Calculated properties

| formula | symmetry | system | theory | remark | result |
|---|---|---|---|---|---|
| BN | F-43m | interstitial B, net spin 1 μB at charge +2 and 0 μB at charge +1 | DFT (r2SCAN) | one charge is never the lowest (negative U); such energies were too low in their lab check | vertical photoluminescence energy for electron capture at charge +2 1.68 eV; vertical photoionization energy for hole emission from charge state +2 3.32 eV |
| zinc-blende ZnSe | F-43m | vacancy of Se, net spin 1 μB at charge +1 and 0 μB at charge 0 | DD-r2SCAN | one charge is never the lowest (negative U); such values missed their lab check | vertical photoluminescence energy for electron capture at charge +1 0.31 eV; vertical photoionization energy for hole emission from charge state +1 2.50 eV |
| β-Si3N4 | P63/m | C on Si's site next to Hf on Si's site, net spin 0 μB at charge -2 and 1 μB at charge -3 | hybrid DFT (HSE06) | it has rearranged away from the named sites; such energies were too low in their lab check | vertical photoluminescence energy for electron capture at charge -2 0.26 eV; vertical optical ionization energy, electron to the conduction band, initial charge state -3 1.99 eV; vertical PL energy, valence band hole captured by the defect at q = -3 3.77 eV; vertical photoionization energy for hole emission from charge state -2 5.51 eV |
| zinc-blende Si0.5Ge0.5 | - | germanium-site vacancy neighboring a germanium-site vacancy (V_Ge–V_Ge), ordered compound, not a random alloy, M_tot(q = 0) = 0 μB, M_tot(q = -1) = 1 μB | DFT (r2SCAN) | the same atoms are lower as another defect; the spin is unsure; may be a broken-symmetry spin state; such energies were too low in their lab check | vertical photoluminescence energy for electron capture at charge 0 0.42 eV; vertical optical ionization energy, electron to the conduction band, initial charge state -1 0.64 eV; vertical PL energy, valence band hole captured by the defect at q = -1 0.13 eV; vertical photoionization energy for hole emission from charge state 0 0.36 eV |
| monoclinic ZrO2 | No. 14 | cadmium-on-zirconium substitution (Cd_Zr), total magnetic moment 1 μB for q = -1 and 0 μB for q = -2 | HISS | one charge is never the lowest (negative U); the host also self-traps holes; such values missed their lab check | vertical PL energy, valence band hole captured by the defect at q = -2 0.35 eV; vertical photoionization energy for hole emission from charge state -1 3.04 eV |
| rutile TiO2 | - | tantalum-on-titanium substitution (Ta_Ti), total magnetic moment 0 μB for q = +1 and 1 μB for q = 0 | hybrid DFT (HSE06) | depends on the cell's size; the host also self-traps holes; such energies were too low in their lab check | vertical PL energy, valence band hole captured by the defect at q = 0 2.24 eV |
| AlN | - | palladium-on-aluminum substitution (Pd_Al), total magnetic moment 2 μB for q = +1 and 3 μB for q = 0 | hybrid DFT (HSE06) | such energies were too low in their lab check | vertical photoluminescence energy for electron capture at charge +1 3.75 eV; vertical optical ionization energy, electron to the conduction band, initial charge state 0 5.08 eV; vertical PL energy, valence band hole captured by the defect at q = 0 0.52 eV; vertical photoionization energy for hole emission from charge state +1 1.85 eV |
| GaP | - | molybdenum-on-gallium substitution (Mo_Ga), total magnetic moment 2 μB for q = +1 and 1 μB for q = 0 | HISS | such values missed their lab check | vertical photoluminescence energy for electron capture at charge +1 1.35 eV; vertical optical ionization energy, electron to the conduction band, initial charge state 0 1.55 eV; vertical PL energy, valence band hole captured by the defect at q = 0 1.00 eV; vertical photoionization energy for hole emission from charge state +1 1.19 eV |